First-principles data

HfTiNbAu (No. 99) by WC => volume 17.8 Å³/atom
Ti3Pd (No. 223) by LDA => volume 15.1 Å³/atom
Y4SbAs3 (Pm-3m) by PET-OMAD-S (machine-learned potential) => bulk modulus 66 GPa
NbMoCN (No. 160), at 5 GPa by HSE06 => near-Fermi-level density of states (DOS, window half-width ≈ 0.2 eV) 0.277 states/eV per atom, avg. Fermi velocity vF 6.846 10⁵ m/s